{"formula": "Ba₈In₈O₁₉", "sg": "Cm", "xc": "r2SCAN", "modulus of rigidity [GPa]": 42, "Young's modulus [GPa]": 109}
{"formula": "SrPbTi₂O₆", "sg": "Amm2", "xc": "HSEsol", "magnetization M [μB/atom]": 0.00}
{"formula": "Pr₃Ni₂B₂N₃", "sg": "I4/mmm", "xc": "r2SCAN", "volumetric mass density [g/cm^3]": 7.33, "decomposition energy ΔE_d (compound minus competing phases) [meV/atom]": -4, "N(E_F) [per eV per atom]": 0.41}
{"formula": "Y₂Rh₉B₆", "sg": "P6/mmm", "xc": "r2SCAN", "λ_ep⟨(ħω)²⟩ in r²SCAN, including any correction for spin–orbit coupling [meV²]": 203, "ω_log (r2SCAN, with any SOC correction) [meV]": 22.9}